formula, system, functional, remark, optical effective mass of the electrons [m_e], unscreened plasma energy [eV]
InAlP2 (P-4m2) with Si on 12.5% of the In sites (1.4×10²¹ cm⁻³), "ordered alloy, periodic array of neutral dopants, at the undoped r2SCAN lattice, no spin-orbit coupling", DFT (r2SCAN), the same calculation in HSE06 missed its lab check; the sampled k-points may miss some valleys, 0.449, 2.04
"heavily silicon-doped AlAs (F-43m, 1.4×10²¹ dopant atoms/cm³ on 6.25% of the aluminum sites)", "periodic array of neutral dopants, at the undoped r2SCAN lattice, no spin-orbit coupling", DFT (r2SCAN), the same calculation in HSE06 missed its lab check, 0.501, 1.94